Calculated properties

At the RPBE-D3//r²SCAN+rVV10 level, hydroxylated α-Al2O3(0001) (15.3 bridging OH per nm²) with adsorbed C2H6 (non-dissociative adsorption, θ = 0.73 nm⁻²) (remark: not checked against measurements) shows a binding energy to the surface (negative if bound) of -0.32 eV.
At the optB88-vdW//r²SCAN+rVV10 level, an inhibitor layer of (3-aminopropyl)triethoxysilane (bound by APTES + H* → SiC7H18NO2* + C2H6O) on amorphous SiO2 with 4.1×10¹⁴ OH/cm² (supercell area of 1.45 nm²) (remark: r2SCAN+rVV10 missed its lab check on layers' densities and losses; one patch of a glass that a learned potential made; the slab has a lower form) shows a saturation coverage, until sites run out or further molecules gain over 0.6 eV less than the first of 1.4 molecules per nm².